Relaxed structures from a DFT study of Mn on Ga's site at the Ga core of the perfect 60° dislocation in GaAs (F-43m)

They can include metastable forms and reference structures, such as a clean host or a free molecule. Learned potentials proposed many of the starting structures, and made any amorphous part.

The defect in the dipole's cell (As288Ga287Mn, charge -1, net moment 5 μB), relaxed in r2SCAN:
576
Lattice="18.9511 -19.7375 -0.8986 22.6495 19.7375 0.508 0 0 16.0337" pbc="T T T"
As 24.894 -0.37 -0.227
Mn 27.209 0.528 -0.237
As 23.034 -3.697 0.015
Ga 18.341 -2.879 0
Ga 25.331 -2.804 0.014
Ga 23.185 -6.157 0.143
As 16.104 -3.753 0.088
As 20.644 -16.857 0.211
Ga 23.025 -16.023 0.208
As 23.19 -13.556 0.237
As 25.609 -10.272 0.232
Ga 20.929 -9.448 0.224
As 20.879 -6.988 0.165
As 27.962 -6.917 0.209
Ga 16.269 -6.194 0.225
As 30.336 -3.437 0.202
Ga 16.117 -16.036 0.269
As 16.274 -13.581 0.328
Ga 25.555 -12.762 0.253
Ga 18.578 -12.739 0.267
As 18.625 -10.283 0.268
Ga 27.956 -9.433 0.272
Ga 30.305 -5.984 0.275
Ga 14.066 -9.482 0.388
As 14.013 -7.059 0.392
Ga 11.647 -3.017 0.419
As 11.139 -0.642 0.388
As 11.783 -10.293 0.513
Ga 32.863 -2.741 0.496
Ga 9.476 -6.369 0.623
As 7.163 -7.047 0.727
As 9.473 -3.986 0.747
As 40.427 -0.434 0.664
As 33.494 -0.316 0.73
Ga 35.901 0.442 0.69
As 36.457 2.867 0.838
Ga 5.171 -2.855 0.878
Ga 1.197 0.444 1.049
Ga 32.107 3.955 1.007
Ga 34.435 7.037 0.962
As 5.71 -0.438 1.074
Ga 8.137 0.331 1.069
As 8.823 2.744 1.14
As 29.874 3.084 1.146
As 32.123 6.349 1.061
Ga 27.557 7.081 1.241
Ga 29.813 10.282 1.166
Ga 11.36 3.451 1.266
As 11.317 6.002 1.251
Ga 13.654 6.921 1.328
As 13.66 9.442 1.278
As 27.521 9.502 1.261
Ga 16.004 10.271 1.35
Ga 25.332 13.591 1.342
Ga 25.449 3.755 1.368
As 18.407 6.151 1.407
As 25.306 6.202 1.357
Ga 20.715 6.981 1.401
As 20.67 9.444 1.377
Ga 22.973 10.285 1.352
As 23.028 12.742 1.381
As 16.066 12.759 1.356
Ga 18.425 13.558 1.398
As 25.504 16.044 1.421
As 14.447 -0.544 1.547
As 16.255 2.834 1.463
As 23.215 2.86 1.498
Ga 18.56 3.684 1.49
As 18.622 16.022 1.459
Ga 20.995 16.866 1.467
Ga 16.678 0.385 1.668
Ga 23.633 0.408 1.697
As 21.367 -0.435 1.754
As 28.331 -0.434 1.845
As 19.526 -3.714 2.026
Ga 21.803 -2.875 1.982
As 26.623 -3.65 2.059
Ga 14.935 -2.93 2.074
Ga 30.267 0.886 2.117
Ga 19.534 -16.021 2.223
Ga 22.039 -12.731 2.242
As 22.095 -10.266 2.23
Ga 24.425 -9.448 2.226
As 17.424 -7.012 2.229
As 24.393 -6.974 2.162
Ga 19.702 -6.168 2.16
Ga 26.718 -6.123 2.185
Ga 28.989 -2.784 2.183
As 17.198 -16.881 2.26
As 19.709 -13.562 2.264
Ga 15.18 -12.727 2.347
As 29.12 -10.317 2.295
Ga 17.484 -9.457 2.277
As 31.479 -6.89 2.311
As 15.2 -10.293 2.377
Ga 12.871 -6.265 2.414
As 12.752 -3.852 2.402
Ga 10.637 -9.523 2.54
Ga 33.855 -6.121 2.456
As 34.017 -3.637 2.504
As 10.614 -7.124 2.6
Ga 36.45 -2.861 2.569
As 36.968 -0.43 2.683
Ga 39.348 0.423 2.676
Ga 6.074 -6.206 2.756
Ga 8.462 -3.095 2.793
Ga 32.579 0.736 2.786
As 6.16 -3.774 2.857
Ga 35.458 3.793 2.862
As 35.54 6.214 2.945
As 2.271 -0.412 3.047
As 33.17 3.093 2.978
As 9.051 -0.728 3.096
Ga 4.65 0.438 3.077
As 5.205 2.866 3.108
Ga 7.654 3.622 3.138
Ga 30.989 7.111 3.088
As 30.963 9.514 3.147
Ga 28.749 3.899 3.16
As 7.761 6.113 3.163
As 28.711 6.309 3.227
Ga 10.141 6.892 3.235
As 12.669 2.704 3.309
Ga 12.491 10.319 3.26
Ga 26.393 10.309 3.281
As 26.426 12.745 3.33
Ga 13.147 0.233 3.429
As 26.59 2.897 3.394
Ga 14.992 3.634 3.424
As 14.881 6.12 3.355
As 21.883 6.159 3.412
Ga 17.209 6.964 3.398
Ga 24.159 7.015 3.361
As 17.181 9.442 3.363
As 24.11 9.464 3.35
Ga 19.51 10.264 3.381
As 19.573 12.73 3.399
Ga 21.901 13.568 3.395
Ga 24.433 16.892 3.441
As 19.769 2.858 3.52
Ga 22.047 3.7 3.482
As 22.098 16.026 3.461
As 17.9 -0.445 3.722
Ga 20.162 0.41 3.713
Ga 27.066 0.476 3.725
As 24.831 -0.434 3.771
As 23.024 -3.705 4.02
Ga 18.341 -2.879 4.007
Ga 25.334 -2.866 4.014
Ga 23.185 -6.166 4.149
As 16.104 -3.753 4.096
As 20.644 -16.857 4.219
Ga 23.025 -16.023 4.216
As 23.19 -13.556 4.245
As 25.609 -10.273 4.24
Ga 20.929 -9.449 4.232
As 20.878 -6.99 4.172
As 27.962 -6.92 4.216
Ga 16.269 -6.194 4.233
As 30.361 -3.468 4.231
Ga 16.119 -16.035 4.278
As 16.275 -13.58 4.336
Ga 25.555 -12.763 4.261
Ga 18.578 -12.739 4.275
As 18.624 -10.284 4.277
Ga 27.956 -9.436 4.281
Ga 30.311 -6.008 4.296
Ga 14.068 -9.48 4.396
As 14.013 -7.058 4.401
Ga 11.646 -3.018 4.428
As 11.139 -0.643 4.398
As 11.784 -10.29 4.522
Ga 32.886 -2.745 4.509
Ga 9.475 -6.371 4.631
As 7.162 -7.051 4.735
As 40.426 -0.432 4.672
As 33.51 -0.319 4.745
Ga 35.914 0.442 4.704
As 9.472 -3.988 4.755
As 36.457 2.868 4.846
Ga 5.171 -2.855 4.886
Ga 32.132 3.966 5.017
Ga 34.44 7.041 4.971
As 5.711 -0.438 5.083
Ga 8.138 0.331 5.078
Ga 1.197 0.445 5.057
As 8.823 2.744 5.148
As 32.127 6.356 5.069
As 29.895 3.108 5.151
Ga 27.559 7.072 5.248
Ga 29.812 10.278 5.174
Ga 11.359 3.45 5.274
As 11.316 6.001 5.26
Ga 13.654 6.921 5.336
As 13.659 9.442 5.285
As 27.52 9.494 5.268
Ga 25.452 3.729 5.398
As 18.406 6.151 5.416
As 25.312 6.181 5.355
Ga 20.714 6.98 5.41
As 20.67 9.443 5.385
Ga 16.004 10.27 5.358
Ga 22.973 10.285 5.361
As 23.027 12.742 5.39
As 16.066 12.759 5.364
Ga 18.425 13.558 5.406
Ga 25.332 13.592 5.351
As 25.504 16.044 5.43
As 16.255 2.833 5.471
As 23.213 2.856 5.506
Ga 18.559 3.684 5.499
As 18.622 16.023 5.467
Ga 20.995 16.868 5.474
As 14.446 -0.545 5.555
Ga 16.677 0.384 5.678
Ga 23.63 0.415 5.732
As 21.369 -0.44 5.759
As 28.274 -0.363 5.801
As 19.525 -3.715 6.034
Ga 21.803 -2.88 5.993
As 26.61 -3.657 6.073
Ga 14.935 -2.93 6.082
Ga 28.957 -2.772 6.143
Ga 30.266 0.903 6.078
Ga 19.535 -16.02 6.232
As 22.095 -10.266 6.239
Ga 24.426 -9.449 6.234
As 17.423 -7.012 6.238
As 24.393 -6.975 6.171
Ga 19.702 -6.169 6.169
Ga 26.722 -6.134 6.196
As 17.198 -16.88 6.269
As 19.71 -13.562 6.272
Ga 22.04 -12.731 6.25
As 29.12 -10.32 6.304
Ga 17.484 -9.458 6.286
As 31.484 -6.901 6.327
Ga 15.179 -12.729 6.355
As 15.2 -10.294 6.385
Ga 12.871 -6.265 6.423
As 12.752 -3.852 6.41
Ga 10.637 -9.523 6.549
Ga 33.859 -6.125 6.466
As 34.023 -3.64 6.52
As 10.614 -7.124 6.608
Ga 36.455 -2.862 6.58
As 36.974 -0.431 6.697
Ga 39.353 0.423 6.687
Ga 6.074 -6.208 6.764
Ga 8.462 -3.096 6.802
Ga 32.57 0.729 6.79
As 6.159 -3.776 6.865
Ga 35.458 3.788 6.872
As 33.168 3.086 6.991
As 35.538 6.211 6.954
As 9.051 -0.728 7.104
As 2.271 -0.411 7.055
Ga 4.65 0.438 7.085
As 5.204 2.866 7.116
Ga 7.654 3.621 7.147
Ga 30.992 7.112 7.098
Ga 28.758 3.898 7.178
As 7.76 6.113 7.171
As 28.714 6.308 7.237
Ga 10.141 6.89 7.243
As 30.963 9.515 7.156
As 12.668 2.704 7.317
Ga 12.493 10.311 7.273
Ga 26.393 10.305 7.287
As 26.425 12.742 7.337
Ga 13.146 0.233 7.437
As 26.593 2.909 7.423
Ga 14.991 3.633 7.431
As 14.88 6.119 7.363
As 21.884 6.156 7.418
Ga 17.208 6.964 7.406
Ga 24.164 7.001 7.365
As 17.181 9.442 7.37
As 24.112 9.454 7.354
Ga 19.51 10.264 7.388
As 19.573 12.73 7.406
Ga 21.9 13.571 7.402
Ga 24.433 16.893 7.449
As 19.769 2.856 7.528
Ga 22.047 3.698 7.498
As 22.098 16.028 7.468
As 17.902 -0.446 7.729
Ga 20.165 0.408 7.723
Ga 27.048 0.493 7.74
As 24.824 -0.432 7.791
As 23.021 -3.706 8.031
Ga 18.341 -2.88 8.017
Ga 25.33 -2.867 8.034
As 16.104 -3.754 8.104
As 20.645 -16.857 8.228
Ga 23.025 -16.023 8.225
As 25.609 -10.273 8.249
Ga 20.929 -9.45 8.241
As 20.877 -6.99 8.182
As 27.961 -6.921 8.227
Ga 16.269 -6.194 8.242
Ga 23.186 -6.168 8.16
As 30.343 -3.441 8.217
Ga 16.119 -16.035 8.287
As 16.274 -13.58 8.345
As 23.19 -13.556 8.254
Ga 25.555 -12.763 8.27
Ga 18.578 -12.739 8.284
As 18.624 -10.284 8.285
Ga 27.957 -9.439 8.29
Ga 30.305 -5.996 8.295
Ga 14.068 -9.48 8.405
As 14.013 -7.058 8.409
Ga 11.646 -3.018 8.436
As 11.138 -0.644 8.406
As 11.784 -10.29 8.53
Ga 32.879 -2.74 8.515
Ga 9.474 -6.371 8.64
As 7.162 -7.05 8.744
As 40.429 -0.433 8.682
Ga 35.911 0.444 8.711
As 9.472 -3.988 8.764
As 33.501 -0.316 8.754
Ga 5.171 -2.855 8.894
As 36.457 2.869 8.857
Ga 32.132 3.966 9.029
Ga 34.44 7.041 8.98
As 5.71 -0.438 9.091
Ga 8.137 0.331 9.086
Ga 1.199 0.445 9.066
As 32.128 6.356 9.08
As 8.823 2.744 9.156
As 29.896 3.111 9.169
Ga 29.813 10.279 9.183
Ga 11.359 3.449 9.283
As 11.316 6 9.268
Ga 13.655 6.917 9.345
Ga 27.56 7.072 9.26
As 13.662 9.435 9.294
As 27.521 9.494 9.275
Ga 25.451 3.736 9.43
As 18.406 6.15 9.423
As 25.311 6.185 9.367
Ga 20.713 6.98 9.418
As 20.67 9.443 9.391
Ga 16.005 10.268 9.367
Ga 22.972 10.287 9.362
As 23.027 12.744 9.395
As 16.069 12.756 9.373
Ga 18.428 13.557 9.414
Ga 25.332 13.591 9.357
As 25.504 16.044 9.437
As 16.254 2.833 9.479
As 23.212 2.858 9.52
Ga 18.558 3.683 9.507
As 18.626 16.021 9.476
Ga 20.998 16.867 9.484
As 14.447 -0.544 9.563
Ga 16.678 0.384 9.686
As 21.366 -0.439 9.77
As 28.271 -0.36 9.784
Ga 23.627 0.417 9.759
As 19.525 -3.715 10.044
Ga 21.802 -2.879 10.008
As 26.609 -3.655 10.087
Ga 14.936 -2.93 10.091
Ga 28.955 -2.771 10.148
Ga 30.263 0.9 10.088
Ga 19.535 -16.021 10.241
As 22.094 -10.266 10.247
Ga 24.425 -9.449 10.244
As 17.423 -7.012 10.246
As 24.392 -6.974 10.181
Ga 19.702 -6.169 10.178
Ga 26.721 -6.133 10.208
As 17.198 -16.881 10.278
As 19.709 -13.562 10.281
Ga 22.04 -12.731 10.259
As 29.12 -10.32 10.313
Ga 17.484 -9.458 10.295
As 31.484 -6.9 10.324
Ga 15.178 -12.729 10.365
As 15.199 -10.295 10.394
Ga 12.871 -6.265 10.431
As 12.752 -3.852 10.419
Ga 33.858 -6.125 10.471
As 34.021 -3.64 10.523
Ga 10.638 -9.522 10.558
As 10.614 -7.123 10.617
Ga 36.454 -2.863 10.586
As 36.972 -0.431 10.703
Ga 39.352 0.422 10.694
Ga 6.074 -6.206 10.772
Ga 8.462 -3.095 10.81
Ga 32.566 0.728 10.805
As 6.159 -3.774 10.873
Ga 35.454 3.787 10.883
As 33.164 3.086 11.005
As 35.537 6.211 10.963
As 9.05 -0.727 11.113
As 2.272 -0.412 11.064
Ga 4.65 0.438 11.094
As 5.205 2.865 11.125
Ga 30.99 7.113 11.109
Ga 7.654 3.621 11.155
Ga 28.757 3.898 11.2
As 7.761 6.113 11.18
As 28.713 6.31 11.248
As 30.964 9.516 11.165
As 12.67 2.704 11.326
Ga 10.141 6.89 11.252
Ga 12.493 10.312 11.275
Ga 26.394 10.308 11.295
As 26.426 12.745 11.345
Ga 13.148 0.233 11.445
As 26.591 2.913 11.444
Ga 14.992 3.633 11.441
As 14.881 6.119 11.373
As 21.882 6.159 11.425
Ga 17.21 6.963 11.415
Ga 24.155 7.023 11.366
As 17.182 9.441 11.38
As 24.109 9.469 11.358
Ga 19.511 10.263 11.397
As 19.574 12.729 11.416
Ga 21.902 13.567 11.411
As 19.766 2.858 11.535
Ga 22.043 3.699 11.512
As 22.099 16.025 11.478
Ga 24.433 16.892 11.458
As 17.901 -0.445 11.737
Ga 20.164 0.41 11.736
Ga 27.055 0.487 11.744
As 24.825 -0.427 11.808
As 23.022 -3.703 12.043
Ga 18.342 -2.878 12.027
As 16.104 -3.753 12.113
Ga 25.331 -2.861 12.051
As 20.645 -16.858 12.236
Ga 23.025 -16.023 12.233
Ga 20.929 -9.449 12.25
As 20.877 -6.989 12.191
As 27.962 -6.92 12.237
Ga 23.185 -6.165 12.17
As 30.354 -3.464 12.213
Ga 16.117 -16.036 12.296
As 23.19 -13.557 12.263
Ga 25.555 -12.763 12.278
Ga 18.578 -12.739 12.293
As 18.624 -10.284 12.294
As 25.609 -10.273 12.258
Ga 27.955 -9.436 12.298
Ga 16.27 -6.193 12.251
Ga 30.31 -6.003 12.296
As 16.274 -13.581 12.354
Ga 14.068 -9.48 12.413
As 14.013 -7.058 12.417
Ga 11.647 -3.018 12.444
As 11.14 -0.643 12.412
As 11.785 -10.289 12.539
Ga 32.879 -2.742 12.519
Ga 9.476 -6.369 12.648
As 40.427 -0.434 12.69
Ga 35.908 0.44 12.718
As 7.163 -7.047 12.752
As 9.473 -3.987 12.772
As 33.503 -0.32 12.763
Ga 5.171 -2.855 12.903
As 36.456 2.866 12.866
Ga 32.121 3.966 13.043
Ga 34.439 7.041 12.989
As 5.71 -0.438 13.1
Ga 8.136 0.331 13.095
Ga 1.198 0.444 13.074
As 32.127 6.357 13.09
As 8.823 2.744 13.165
As 29.887 3.116 13.193
Ga 29.814 10.283 13.191
Ga 11.36 3.45 13.291
As 11.317 6.001 13.277
Ga 27.56 7.079 13.271
As 13.66 9.441 13.303
As 27.522 9.5 13.284
Ga 25.437 3.785 13.436
As 18.408 6.151 13.433
As 25.301 6.219 13.362
Ga 13.655 6.92 13.353
Ga 20.715 6.981 13.427
As 20.67 9.444 13.401
Ga 16.005 10.27 13.375
Ga 22.973 10.285 13.375
As 23.028 12.742 13.406
As 16.067 12.758 13.381
Ga 18.426 13.557 13.423
Ga 25.332 13.591 13.366
As 25.504 16.044 13.446
As 16.255 2.833 13.488
As 23.214 2.86 13.523
Ga 18.56 3.683 13.517
As 18.623 16.022 13.485
Ga 20.996 16.866 13.492
As 14.448 -0.543 13.572
As 28.306 -0.397 13.736
Ga 16.679 0.384 13.695
As 21.374 -0.43 13.775
Ga 23.644 0.414 13.797
Ga 21.805 -2.87 14.02
Ga 30.254 0.868 14.031
As 19.528 -3.712 14.052
As 26.611 -3.649 14.099
Ga 14.936 -2.929 14.099
Ga 28.964 -2.767 14.127
Ga 19.534 -16.021 14.249
As 24.392 -6.973 14.19
Ga 19.702 -6.166 14.187
Ga 26.718 -6.123 14.216
As 17.198 -16.882 14.285
As 19.709 -13.562 14.289
Ga 22.039 -12.731 14.267
As 22.094 -10.266 14.256
As 29.12 -10.318 14.321
Ga 17.483 -9.458 14.303
Ga 24.425 -9.447 14.252
As 17.424 -7.012 14.255
As 31.48 -6.893 14.338
Ga 15.177 -12.73 14.373
As 15.199 -10.295 14.402
Ga 12.872 -6.263 14.44
As 12.753 -3.85 14.427
Ga 33.855 -6.122 14.48
As 34.016 -3.637 14.534
Ga 10.64 -9.519 14.566
As 10.616 -7.121 14.625
Ga 36.449 -2.862 14.595
As 36.97 -0.431 14.711
Ga 39.35 0.422 14.703
Ga 6.075 -6.206 14.781
Ga 8.463 -3.094 14.819
Ga 32.538 0.725 14.804
As 6.16 -3.774 14.882
Ga 35.45 3.785 14.89
As 33.162 3.078 15.01
As 35.536 6.209 14.971
As 9.051 -0.727 15.121
As 2.271 -0.412 15.072
Ga 4.65 0.438 15.102
As 5.205 2.866 15.133
Ga 30.992 7.121 15.116
Ga 7.654 3.622 15.164
Ga 28.708 3.907 15.2
As 7.761 6.113 15.188
As 30.966 9.522 15.173
As 12.669 2.705 15.334
As 28.718 6.32 15.258
Ga 10.141 6.891 15.26
Ga 12.491 10.318 15.286
Ga 26.394 10.309 15.305
As 26.548 2.925 15.402
Ga 14.992 3.634 15.449
As 14.881 6.12 15.381
As 21.883 6.16 15.435
Ga 17.21 6.964 15.423
Ga 24.16 7.014 15.385
As 17.182 9.443 15.388
As 24.111 9.464 15.373
Ga 19.511 10.264 15.406
As 19.573 12.73 15.424
As 26.426 12.746 15.354
Ga 21.901 13.568 15.42
Ga 13.148 0.234 15.454
As 19.77 2.858 15.545
Ga 22.049 3.7 15.513
As 22.098 16.026 15.486
Ga 24.433 16.892 15.466
As 17.902 -0.445 15.746
Ga 20.166 0.409 15.739
